Computed values

| Compound | Symmetry | System | Theory | Volumetric strain [%] |
|---|---|---|---|---|
| Cd1 O2 Sn1 | P4mm, tetragonal | at 1 GPa | PBE+D3(BJ) | -3.068 |
| B1 C2 Hf3 | I4/mmm, tetragonal | at 8 GPa | DFT (PBE) | -3.441 |
| Ag1 Bi1 O2 | P4mm, tetragonal | at 6 GPa | DFT (PBEsol) | -7.804 |
| Pb4 Pt1 | P4/nbm, tetragonal | at 4.5 GPa | DFT (PBEsol) | -6.261 |
| Hf1 O6 Sn1 Sr2 | P4/m, tetragonal | at 12 GPa | DFT (PBEsol) | -6.369 |
| ordered Sn₀.₂Si₀.₈C | I4̄m2, tetragonal | at 5 GPa | DFT (PBEsol) | -2.335 |
| ordered Cs₀.₅Li₀.₅PbCl₃ | P4/mmm, tetragonal | at 3 GPa | DFT (PBE) | -11.15 |
| Mo1 N2 Ti1 | P6₃/mmc, hexagonal | at 16 GPa | DFT (PBEsol) | -4.325 |